Computed values

[DFT-HSE06] As3 P1 Sn2 in Imm2: volume = 27.8 Å³ per atom
[DFT-r2SCAN] Al5 Ga6 Mg1 Nb3 O24 in Cm: density = 4.81 g/cm³, energy above competing phases = 30 meV/atom, cohesive energy = 5.89 eV/atom
[r²SCAN, with independent particles] Nb5AlSn2 in I4/mcm: film's extinction coefficient k at 193 nm = 1.97, film's refractive index n at 193 nm = 1.98, thickness for an optical density of 3 at 193 nm = 54 nm
[HSEsol] O6 Ti1 V2 in Amm2: energy of formation = -2.85 eV per atom